Simulation summary

Within rev-vdW-DF2, the reaction Co(acac)3* → Co(CH3C(O)CHC(CH2)O)(acac)2* + H* on Si-terminated CoSi2(111) precovered with 4.0 CH3 per nm² (1.49 nm² cell, acac: acetylacetonate) (remark: this method missed its lab check on clean surfaces' barriers) is found to have an intrinsic activation energy of the surface step, from the adsorbed reactant of 1.28 eV and a transition-state energy relative to the gas-phase reactant of 0.53 eV.
Within DFT-r2SCAN, an O atom (neighbours In at 2.03 Å (which has 4 O), In at 2.05 Å (4 O), In at 2.17 Å (6 O); 2.59 Å from the defect) at an O vacancy (charge +2; the missing O was bonded to 4 In; nearest metals In at 2.4 Å, In at 2.5 Å, In at 2.5 Å, In at 2.7 Å and Zn at 3.5 Å) in a-InZnO (In:Zn = 2:1) (remark: not checked against measurements; a learned potential made the glass; without the cell's charged background, about 0.2 eV higher per unit of positive charge; with the core hole its sign may differ) is found to have an O 1s binding energy shift without final-state effects, relative to the O average in the defect-free film of 0.21 eV and an initial-state oxygen 1s core-electron binding energy minus that of the same atom without the defect of 0.45 eV.
the second transition state in the aqueous cleavage of the Ge-O bond of GeF3-OSi(OH)3 (a cluster model of a silicate of Ge) by F⁻ (3 further explicit waters, etchant at 1 mol/L, associative path; at this point: Ge-O forms) was studied in ωB97M-V/SMD//B3LYP-D4, where its WBI(Ge–O_leaving) equals 0.71, its central Ge atomic charge (IAO) equals 1.90 e, its net atomic charge of the leaving O from IAO population analysis equals -0.98 e and its Wiberg bond index of the forming Ge–O bond equals 0.05.
Within harmonic transition-state theory on r2SCAN+rVV10//rev-vdW-DF2, the reaction SiHCl3* → SiCl3* + H* on Si-terminated C54-TiSi2(111) precovered with 3.9 (Cp) per nm² (1.82 nm² cell) (remark: the same calculation in rev-vdW-DF2 missed its lab check on clean surfaces' barriers; the layer has a lower arrangement that the search missed; DFT didn't follow the whole path; the saddle is mainly another motion than the bond's breaking; may be too fast, as any rise to the separated fragments isn't counted) is found to have a log10(k_f/s⁻¹) at 200 °C of -7.8, a log10(k_f/s⁻¹) at 300 °C of -4.4, a log10(k_f/s⁻¹) at 400 °C of -2.0 and a log10(s_r) at 300 °C, with s_r the reactive sticking coefficient without blocking by the layer of -17.2.
CH3CH2CH* → CH3CH2C* + H* on the Mo/Si-terminated (110) surface of tetragonal MoSi2 was studied in harmonic transition-state theory on RPBE//rev-vdW-DF2, where its log10(k_f/s⁻¹) at 200 °C equals 12.4, its log10(k_f/s⁻¹) at 300 °C equals 12.6, its log10(k_f/s⁻¹) at 400 °C equals 12.8 and its log10 of the reverse rate coefficient in s⁻¹ per surface site at 300 °C, for unit coverages of the reacting species equals 6.6.
Within DD-RSH-CAM, the point defect Co_Si in ordered Ge0.25Si0.75 in P-4m2 (ordered alloy, 1c site with 4 Si nearest neighbors at an average distance of 2.36 Å) (remark: less sure for a partly filled d or f shell; a charge may not be stable; this method missed its lab check) is found to have a double acceptor level (2-/-) below E_c of 0.23 eV.
Within HSE06 on r2SCAN geometries, an O atom (bonded to 2 In and 1 Ga; to 3 In and 1 Ga without the defect; 1.56 Å from the defect) at an O vacancy (charge +2; the missing O was bonded to 2 In and 1 Ga; nearest metals Ga at 1.3 Å, In at 2.4 Å, In at 2.5 Å, Zn at 2.9 Å and In at 3.3 Å) in amorphous 10:1:1 indium-gallium-zinc oxide (remark: such values missed their lab check; a learned potential made the glass; includes a lasting rearrangement of the glass) is found to have a C_Q (e²qQ/h) of ¹⁷O of 4.29 MHz.
Within DD-PBE0 on HSE06 geometries, a nearest-neighbor Al_Zr–Cl_O pair in monoclinic zirconium dioxide in P2_1/c (charge +1, spin 1/2, on the O site with 3 Zr at a mean 2.09 Å, about C1 symmetry, nucleus: Cl with 1 Al at 2.31 Å, 2 Zr at 2.52 to 2.55 Å and 1 O at 2.63 Å, part of the defect, 2.63 Å from the atom with the most spin) (remark: this charge is never the stable one; the isotropic part lacks core polarization) is found to have a ³⁵Cl isotropic hyperfine coupling constant of 10.6 MHz and a ³⁵Cl dipolar hyperfine constant T (A∥ = a_iso + 2T) of 11.6 MHz.
Within RPBE on r2SCAN geometries, the point defect Y_Ir in iridium monosilicide in Pnma (element-rich limits at μ_i = μ_i(pure element) or where a vacancy formation energy reaches zero, other compounds neglected) (remark: not checked against measurements) is found to have a defect formation energy of dissolved Y, Ir-rich chemical potentials, bulk Y reference of 0.99 eV and a defect formation energy of dissolved Y, Si-rich chemical potentials, bulk Y reference of -0.33 eV.
Within DFT-PBEsol, the band of the symmetric C-H stretch of CH3 bonded to Si (2 modes per cell) at the reacting site before the step O-H* + O-SiMe2(NMe2)* → (O)2SiMe2* + HNMe2 (earlier: SiMe2(NMe2)2 binds at O-H and loses NMe2 as HNMe2) on a-SiO2 with 4.1 surface OH sites per nm² (simulation cell of 1.5 nm²) (remark: not checked against measurements; one small patch, and a learned potential made the glass) is found to have an IR intensity per cell with the field normal to the surface of 0.6 km/mol.
Within DFT-HSE06, an O atom (bonded to 3 Al at 1.73 to 1.94 Å; 1.9 Å from the defect's centre; 4.2 Å into the amorphous Al2O3 from the interface at the Ga face (0001) of Al0.25Ga0.75N) at an O vacancy (charge 0; 2.7 Å into the amorphous Al2O3 from the interface at the Ga face (0001) of Al0.25Ga0.75N) in a stack of Al2O3/Al0.25Ga0.75N(0001) (remark: one small model of the interface; the glass has partly ordered; atoms move off their sites) is found to have a ground-state IAO charge of O of -0.93 e.
Within DFT-HSE06, interstitial C near the interface of nitrided SiO2 on 4H-SiC(11-20) (0.9 Å into the amorphous SiO2 from interface 2, bonded to 1 N at charge +2, bonded to 1 H + 1 O + 2 Si at charge -2) (remark: one site in one model) is found to have a total spin moment in charge state +2 of 0.00 Bohr magnetons, a nearest-neighbor distance of the C atom, to N, charge state +2 of 1.211 angstrom and a q_IAO(C), charge state +2 of 0.23 e.
Within LAK on r2SCAN geometries, an O atom (bonded to 3 In; 3.10 Å from the defect) at an O vacancy holding one H (charge -1; as H on metal; the missing O was bonded to 4 In; nearest metals In at 1.9 Å, In at 1.9 Å, In at 2.2 Å, In at 2.7 Å and In at 3.9 Å) in amorphous 4:1:1 indium-gallium-zinc oxide (remark: such values missed their lab check; a learned potential made the glass; it may ionize in a larger cell; metals trap two of the electrons, and in HSE06 such forms are almost never as stable as charge +1) is found to have a C_Q (e²qQ/h) of ¹⁷O of 4.66 MHz.
the reaction MoCl5* → MoCl4* + Cl* on Mo(110) precovered with 14.3 Al per nm² (1.12 nm² cell) was studied in harmonic transition-state theory on RPBE//rev-vdW-DF2 (remark: may be too fast, as any rise to the separated fragments isn't counted), where its log10 of the probability of reaction per surface impingement from the gas at 300 °C equals 0.0.
Within LAK on r2SCAN geometries, an O atom (neighbours Ga at 1.85 Å (which has 4 O), Ga at 1.91 Å (4 O), Ga at 2.05 Å (4 O); 2.38 Å from the defect) at an O vacancy holding two H (charge 0; as two H on metals; the missing O was bonded to 3 Ga and 1 Zn; nearest metals Ga at 1.7 Å, Ga at 2.0 Å, Ga at 2.4 Å, Zn at 2.7 Å and Ga at 3.5 Å) in amorphous 1:4:1 indium-gallium-zinc oxide (remark: such values missed their lab check; a learned potential made the glass) is found to have a C_Q (e²qQ/h) of ¹⁷O of 5.93 MHz and an electric field gradient asymmetry parameter of 0.60.
A surface O atom (bonded to 2 Ti, and to Al of the adsorbate; level with the adsorbate-free surface's top heavy atom) beside intact adsorbed AlMe2Cl on bare (101) surface of anatase TiO2 (surface coverage 0.86 nm⁻²) was studied in r2SCAN ΔSCF on r2SCAN+rVV10 geometries (remark: its lab check passed, but had no case like this), where its BE(O 1s) relative to E_vac of the surface prior to adsorption (single-line experimental calibration) equals 536.05 eV, its O 1s CLS relative to the substrate component equals 0.47 eV, its O 1s initial-state shift vs. the substrate line equals 0.02 eV and its O 1s XPS shift due to final-state effects, measured from the substrate's own peak equals 0.45 eV.
Within r2SCAN+rVV10 with HSE06 band edges, the point defect F_i in orthorhombic antimony triselenide (dopant-favourable growth limit, μ_F − μ_F(elemental) = -3.12 eV) (remark: a lower state may be missing; not checked against measurements) is found to have a formation energy (charge +1, Fermi level at VBM) of 0.55 eV, a formation energy (charge -1, Fermi level at VBM) of 1.14 eV and a defect formation energy E^f for a mid-gap Fermi level of 0.43 eV.
An N atom (in H8NSi3; bonded to 3 Si) of the adsorbed product of the step N-H* + SiH3(NSi2H6) → N-SiH2(NSi2H6)* + H2 on β-Si3N4(0001) with 6.0 NH2 and 6.0 NH per nm² (coverage 0.67 per nm²) was studied in r2SCAN+rVV10 (remark: the product may have lower forms), where its min. N-Si bond distance equals 1.73 angstrom, its N-Si bond length (max) equals 1.75 angstrom and its vertical offset Δz from the highest non-H atom of the pre-adsorption surface equals 2.5 angstrom.
Within HSE06 on r2SCAN geometries, Ge_P substitutional defect at a 30° Shockley partial with In core in indium phosphide in F-43m (Burgers vector 1/6⟨112⟩, line along ⟨110⟩, glide plane (111), core structure: glide set, with its core atoms paired along the line, one defect per 16.7 Å of line) (remark: not checked against measurements; includes the potential of a charged line, which depends on the cell) is found to have a (+1/-1) transition level above the bulk valence band maximum for the defect at the dislocation core of 1.08 eV.
Within r2SCAN+rVV10, the (Ge)(O)(Si)Si dangling-bond center, with the DB on the central Si, near the SiO2/Si0.5Ge0.5(001) interface (Si0.5Ge0.5 coherently strained to Si) (0.7 Å into the Si0.5Ge0.5 from interface 2, total charge 0, reaction: Si• + HF → Si-F + H) (remark: one path at one site in one model; the released atom ends up bonded, not free; an end point may not be fully relaxed; the climb out of an intermediate well exceeds this barrier; more than one step, with one saddle converged; the path dips below its start; not checked against measurements) is found to have a ΔE‡ (forward) of 0.18 eV.
Within DFT-r2SCAN, V_O containing one H in amorphous In_3Sn_1Zn_2O_x (remark: a learned potential made the glass; not checked against measurements; only 6 of 12 sites gave a value; in r2SCAN it would probably ionise first at some sites) is found to have a SD over sites of the lowest one-hop barrier, H moving among the metal atoms, q = +1 of 0.61 eV.
A Ga atom (bonded to 5 O at 1.87 to 2.01 Å) in a-InGaO (In:Ga = 1:1) (defect-free, melt-quenched sample 5) was studied in DFT-r2SCAN (remark: such values missed their lab check; a learned potential made the glass), where its ⁷¹Ga C_Q equals -11.4 MHz and its electric field gradient asymmetry parameter equals 0.61.
gaseous BMe2(OEt) (name: ethoxydimethylborane) was studied in binary-encounter-Bethe (BEB) theory on G0W0 levels//ωB97X-D3(BJ) (remark: not checked against measurements), where its total cross section for ionization by electron impact at 100 eV equals 15.4 Å², its total cross section for ionization by electron impact at 200 eV equals 12.3 Å², its total cross section for ionization by electron impact at 500 eV equals 7.23 Å² and its total cross section for ionization by electron impact at 1000 eV equals 4.39 Å².
Within DFT-r2SCAN, a Zn atom (bonded to 4 O; 3.90 Å from the defect) at an O vacancy holding two H (charge +2; as one H on metal and a hydroxyl; the missing O was bonded to 4 Zn; nearest metals Zn at 1.9 Å, Zn at 1.9 Å, Zn at 2.3 Å, Zn at 2.9 Å and Zn at 3.1 Å) in amorphous Ga-Zn oxide (Ga:Zn = 1:5) (remark: not checked against measurements; a learned potential made the glass; without the cell's charged background, about 0.2 eV higher per unit of positive charge; with the core hole its sign may differ) is found to have a Zn 1s binding energy shift without final-state effects, relative to the Zn average in the defect-free film of 0.39 eV and an initial-state zinc 1s core-electron binding energy minus that of the same atom without the defect of 0.02 eV.